With harmonic transition-state theory on optB88-vdW//rev-vdW-DF2, we obtain for cyclo[CH₂CHCHCHCHCH](ad) → C₆H₆(ad) + H(ad) on ruthenium (101̄1) (remark: the same calculation in rev-vdW-DF2 missed its lab check on barriers; the saddle is mainly another motion than the bond's breaking) a 200 °C forward rate constant, log10(k/s⁻¹) of 9.1, a 300 °C forward rate constant, log10(k/s⁻¹) of 9.7, a 400 °C forward rate constant, log10(k/s⁻¹) of 10.1 and a log10(k_rev/s⁻¹) at 300 °C, per site at unit coverages of 3.1.

With harmonic transition-state theory on r²SCAN+rVV10//rev-vdW-DF2, we obtain for the step in which adsorbed N₂H₄ and adsorbed I react to give adsorbed NH₂NH and adsorbed HI on Mo(321) (remark: the same calculation in rev-vdW-DF2 missed its lab check on barriers) a log10 of the site-normalized forward rate constant in s⁻¹ at unit coverages, 200 °C of -6.3, a log10 of the site-normalized forward rate constant in s⁻¹ at unit coverages, 300 °C of -2.9, a log10 of the site-normalized forward rate constant in s⁻¹ at unit coverages, 400 °C of -0.5 and a log10(k_rev/s⁻¹) at 300 °C, per site at unit coverages of 9.2.